Q: What does HSE06 on r2SCAN geometries give for crystalline InGaZnO₄ (R3m) at a substitutional B doping level of 3.1×10²¹/cm³ (Zn-site fraction 25%) (non-SOC calculation, crystal with distinct Ga and Zn layers, ordered array of charge-neutral dopants, local symmetry Cs, undoped lattice constants from r2SCAN) (remark: not checked against measurements; the host is distorted throughout the cell; another form is close in energy, and other methods may prefer it)?
A: The CBM shift upon doping, with host-core alignment is -0.371 eV, the band-unfolding weight of the CBM state is 93 % and the proportion of the CBM wavefunction residing on B is 1.0 %.

Task: estimate the r2SCAN result for a 3C-SiC crystal (F-43m) with 1.5×10²¹ beryllium atoms per cubic centimeter incorporated on 3.12% of its silicon sites (regular array of uncharged dopant atoms, r2SCAN-optimized cell of the undoped host, site point group 3m, spin-orbit effects omitted) (remark: not checked against measurements; another form is close in energy, and other methods may prefer it; its carriers are neither clearly free nor bound).
Answer: CBM shift upon doping, with host-core alignment 0.147 eV, band-unfolding weight of the CBM state 99 %, proportion of the CBM wavefunction residing on Be 0.6 % and minority-spin CBM minus majority-spin CBM 0.008 eV

Task: estimate the r2SCAN on r2SCAN+rVV10 geometries result for HfS2 (P-3m1) with P on 5.56% of the S sites (1.7×10²¹ cm⁻³) (periodically doped bulk layered solid, neutral dopants, cell held at the pristine r2SCAN+rVV10 size and shape, no spin-orbit interaction) (remark: not checked against measurements; its carriers are neither clearly free nor bound).
Answer: CBM shift upon doping, with host-core alignment 0.072 eV, band-unfolding weight of the CBM state 99 %, proportion of the CBM wavefunction residing on P 1.7 % and minority-spin CBM minus majority-spin CBM 0.008 eV

Q: What does HSE06 on r2SCAN geometries give for heavily Al-doped diamond (Fd-3m, doping concentration 5.5 × 10²¹ cm⁻³, 3.12% of C lattice sites) (regularly spaced neutral dopants, constrained to the pristine r2SCAN cell, no SO coupling) (remark: not checked against measurements; its carriers are neither clearly free nor bound)?
A: The CBM shift upon doping, with host-core alignment is 0.180 eV, the band-unfolding weight of the CBM state is 90 % and the proportion of the CBM wavefunction residing on Al is 5.8 %.

Q: What does r2SCAN give for Cd-doped BP (F-43m, 6.25% of B sites substituted, 2.7×10²¹ cm⁻³) (regularly spaced neutral dopants, constrained to the pristine r2SCAN cell, no SO coupling) (remark: not checked against measurements; its carriers are neither clearly free nor bound)?
A: The CBM shift upon doping, with host-core alignment is 0.188 eV, the band-unfolding weight of the CBM state is 89 % and the proportion of the CBM wavefunction residing on Cd is 5.5 %.

Task: estimate the TASK on r2SCAN geometries result for heavily Ga-doped diamond (Fd-3m, doping concentration 5.5 × 10²¹ cm⁻³, 3.12% of C lattice sites) (regularly spaced neutral dopants, constrained to the pristine r2SCAN cell, no SO coupling) (remark: not checked against measurements; its carriers are neither clearly free nor bound).
Answer: CBM shift upon doping, with host-core alignment 0.255 eV, band-unfolding weight of the CBM state 86 % and proportion of the CBM wavefunction residing on Ga 5.5 %